First-principles data

According to LAK on r²SCAN geometries, an O atom (bonded to 1 In and 2 Ga; 3.37 Å from the defect) at an O vacancy holding one H (charge -1; as H on metal; the missing O was bonded to 3 In and 1 Zn; nearest metals Zn at 1.6 Å, In at 1.9 Å, In at 2.4 Å, In at 2.4 Å and Ga at 3.5 Å) in glassy InGaZnO₄ (remark: such values missed their lab check; a learned potential made the glass; metals trap two of the electrons, and in HSE06 such forms are almost never as stable as charge +1) has a quadrupole coupling C_Q of ¹⁷O of 4.95 MHz.